DFT results

1. am-InGaZnO4, O atom (bonded to 1 Ga and 2 Zn at 1.82 to 1.98 Å), pristine, quenched model 5: r2SCAN with semicore states (remark: such values missed their lab check; a learned potential made the glass) ¹⁷O C_Q 5.23 MHz